How well do first-principles methods describe SrLu2Se4 (Pnma)?

Density: calculated: r²SCAN+rVV10 6.8 g/cm³; r2SCAN 6.67 g/cm³ | lab: 6.74 g/cm³ (CaFe2O4 type, X-ray density)